Simulation summary

Mn$_2$Fe$_5$Co in P3m1, no. 156 was studied in SevenNet-l3i5 (machine-learned potential), where its E$_f$ equals 0.0 eV per atom.
Ga5N3P2 in R3m was studied in r2SCAN, where its E$_f$ equals -0.3 eV per atom.
YAlN2 in C2/m was studied in SevenNet-l3i5+D3(BJ) (machine-learned potential), where its E$_f$ equals -1.4 eV per atom.
Within MS-B86bl, HfSnZnN in Cmcm, no. 63 (remark: doubtful: it includes the strain energy of another functional's geometry) is found to have an E$_f$ of -0.2 eV per atom.
Within HSE06, SrFe$_2$O$_4$ in Imma, no. 74 is found to have an E$_f$ of -1.9 eV per atom.
SrPdFeAl$_5$ in Imm2, no. 44 was studied in r2SCAN+rVV10, where its E$_f$ equals -0.4 eV per atom.
Within HSE06, CsNaLiSb in P21/m (remark: doubtful: it includes the strain energy of another functional's geometry) is found to have an E$_f$ of -0.5 eV per atom.
ordered PbZnSe$_{1.5}$Te$_{0.5}$ in C2, no. 5 was studied in LDA (remark: doubtful: it includes the strain energy of another functional's geometry), where its E$_f$ equals -0.3 eV per atom.